Ni2Zr2Sc(2-1-16) in R-3, no spin / DFT-r2SCAN / surface formation energy: 1.69 J/m²
Pt3NiCs2Ge4(100) in P1, no spin / DFT-r2SCAN / surface formation energy: 0.35 J/m²
B3AsP2(11-20) in P3m1 / DFT-r2SCAN / surface formation energy: 1.49 J/m²
HgCaCs2F6(100) in Fm-3m, another cut / r2SCAN+rVV10 / surface formation energy: 0.63 J/m²
AlFe7(116) in I4/mmm / DFT-r2SCAN / surface formation energy: 2.48 J/m²
LaY3Hf2Ta2N10 in Pm, (100) surface / DFT-r2SCAN / surface formation energy: 1.59 J/m²
Ti2LaNaO6(01-15) in R3 / DFT-r2SCAN / surface formation energy: 1.18 J/m²
Al7GaLa7TlO24(10-14) in R3 / DFT-r2SCAN / surface formation energy: 1.47 J/m²
Zr5Ge2(111) in C2/c / DFT-r2SCAN / surface formation energy: 1.88 J/m²
BaMg2Si2 in I4/mmm, (116) surface / DFT-r2SCAN / surface formation energy: 0.79 J/m²
Fe2Co2PbBaF12(010) in Cc / DFT-r2SCAN / surface formation energy: 0.57 J/m²
ordered In0.5Ga0.5N(010) in Pmc21 / DFT-r2SCAN / surface formation energy: 1.64 J/m²
AgY4Ge2Si3(20-25) in R-3m / DFT-r2SCAN / surface formation energy: 0.99 J/m²
Al4Cu2Rh3(112) in I4/mmm / DFT-r2SCAN / surface formation energy: 1.92 J/m²
wadsleyite (Mg2SiO4) in Imma, (001) facet / DFT-r2SCAN (remark: may be polar) / surface formation energy: 2.19 J/m²
Ti3C in P-3m1, (10-12) surface / DFT-r2SCAN / surface formation energy: 2.17 J/m²
Cu3LaAs2(01-13) in P-3m1 / DFT-r2SCAN / surface formation energy: 0.76 J/m²
NbInMg2N4(102) in I-42m / r2SCAN+rVV10 / surface formation energy: 2.06 J/m²
ZnCu2Ir(10-1) in C2/m / DFT-r2SCAN / surface formation energy: 1.61 J/m²
Bi3Th5(11-22) in P63/mcm / r2SCAN+rVV10 / surface formation energy: 1.07 J/m²
CsNaCa2Re2O10 in P4/nmm, (001) surface / DFT-r2SCAN / surface formation energy: 0.09 J/m²
LiCu5P2S8 in Pm, (001) surface / DFT-r2SCAN / surface formation energy: 0.30 J/m²
ZnLa2P4(101) in P21 / DFT-r2SCAN / surface formation energy: 0.78 J/m²
Al4HfCSe6 in F-43m, (110) surface / DFT-r2SCAN (remark: may be polar) / surface formation energy: 0.73 J/m²